Calculated properties

| crystal | system | functional | remark | shortest Sc-O bond length at the antisite atom [Å] | shortest Sc-Si bond length at the antisite atom [Å] | shortest Sc-Al bond length at the antisite atom [Å] | Hirshfeld-partitioned magnetic moment of the antisite Sc [μB] | atomic volume of the Sc antisite from Voronoi tessellation [Å3] |
|---|---|---|---|---|---|---|---|---|
| Sc substitution for Al at the coincidence-lattice interface between Al3Sc(111) and O-terminated α-quartz SiO2(0001) | most stable site, one antisite atom per 0.87 nm², matched at 3:4 surface cells, rotated by 30°, SiO2 strained by 1.7% and 1.7% | r2SCAN meta-GGA | an idealized interface, with no sites tried inside the SiO2; the partner has distorted; a lower structure may exist | 2.15 | 2.85 | 2.85 | 0.00 | 18.3 |